{"compound": "monoclinic hafnium oxide", "system": "pair made of an O self-interstitial and a W-on-Hf substitution, charge +1, spin 1/2, about C1 symmetry, nucleus: Hf with 8 O at 2.05 to 2.36 Å, 2.11 Å from the atom with the most spin", "method": "r2SCAN on HSE06 geometries", "remark": "this charge is never the stable one", "N↑ − N↓ in the atom's Voronoi cell [electrons]": -0.014}
{"compound": "4H-SiC", "space_group": "P63mc", "system": "Ag on Si's site, 4H polytype, charge -1, spin 1, on the hexagonal site of Si, about C3v symmetry, nucleus: Si with 4 C at 1.84 to 1.90 Å, 1.84 Å from the atom with the most spin, mean of 6 alike", "method": "HSE06 hybrid DFT", "N↑ − N↓ in the atom's Voronoi cell [electrons]": 0.014, "net s-electron spin within the atom's projector augmented-wave sphere [electrons]": -0.002, "integrated p spin density inside the atomic PAW sphere [electrons]": -0.004, "N_d↑ − N_d↓ in the atom's PAW sphere [electrons]": 0.010}